Simulation summary

With rev-vdW-DF2, we obtain for S substituting for Se in SnGe2SeTe2 (P3m1) (1 in 4) a substitution energy of -0.07 eV.
Calculations on Pt5PdGe3 (Amm2, orthorhombic) with PET-OMat-S (machine-learned potential) yield a shear modulus (Hill average) of 26.95 GPa and a Young's modulus (Hill average) of 76.85 GPa.
Calculations on Zn3CdMg2O6 (R3, rhombohedral) with PBE yield a mean electron effective mass of 0.22 m_e.
With r2SCAN, we obtain for the (100) face of tetragonal hafnium oxide (thickness t = 10.8 Å) (remark: doubtful: the cells may differ in a second way, such as a distortion that only some of them made, so their differences needn't come from the stated change) a calculated smallest direct gap of 4.416 eV. Experimentally, bulk HfO2 (phase not stated) has a smallest direct gap of 5.9 eV.
Calculations on a nanosheet of CdCl2-type cobalt chloride (thickness 1 layer) with LDA yield a work function of 6.40 eV.
Calculations on neutral V_Ti in α-PbO2-type titanium dioxide (24-site supercell) with PBE yield a net spin moment of the cell of 4.001 μB and a largest spin moment on one atom of 0.554 μB.
With LDA, we obtain for the (010) face of ordered Ta0.5Nb0.5P (Imm2, orthorhombic) (thickness t = 10.0 Å) a work function of 4.69 eV.
Calculations on the (010) face of SnHfO4 (P21/c, monoclinic) (thickness t = 7.2 Å) with r2SCAN yield an ionization energy of 8.05 eV.
Calculations on chalcopyrite CdSnAs2 (I-42d) with r2SCAN yield a volume of 28.4 Å³/atom.
Calculations on InBiSe3 (R3m, rhombohedral) with PBE+D3(BJ) yield a volume of 26.6 Å³/atom.
Calculations on Sn3TiO8 (C222, orthorhombic) with rigid-ion Morse (force field) yield a shear modulus (Hill average) of 69.36 GPa, a Young's modulus (Hill average) of 183.5 GPa, an energy of mixing from SnO2 and TiO2 in the I41/amd structure of 7.075 meV/atom, a Poisson's ratio (Hill average) of 0.323, a longitudinal speed of sound in a polycrystal of 6.780 km/s and a transverse speed of sound in a polycrystal of 3.468 km/s.
With LAK, we obtain for the (001) face of Hf2N2O (C2/c, monoclinic) (thickness t = 7.2 Å) an electron affinity of 3.71 eV.
With PBE+D3(BJ), we obtain for neutral Bi_Sb in a sheet of BiSbTe3 (20-site supercell) an electron affinity of 4.36 eV.
With PBEsol, we obtain for the (0001) face of rhombohedral yttrium oxyfluoride (thickness t = 12.5 Å) an ionization energy of 6.41 eV.
Calculations on Nb2CN (P4/mmm, tetragonal) with PBE yield a density of states within about 0.4 eV of the Fermi level of 0.452 states/eV per atom.
With AM05, we obtain for lanthanum monoselenide (LaSe) (Immm, orthorhombic) a calculated band gap of 0.00 eV. As measured, LaSe (NaCl type, Fm-3m) has a band gap of 0 eV (a metal, no gap).